At the r²SCAN level, niobium trialuminide in I4/mmm, tetragonal (D0₂₂, equal triaxial tensile loading) shows a stiffness of the softest long-wavelength acoustic wave (at 12% mean linear strain) of 25.3 GPa. According to r²SCAN, germanium telluride in R3m, rhombohedral (polar rhombohedral structure, shear on the (112̄0) plane along [1̄101], other stress components relaxed) (remark: the structure may change to another form before the highest stress) has a stiffness of the softest long-wavelength acoustic wave (at 10.5% shear strain) of 1.1 GPa.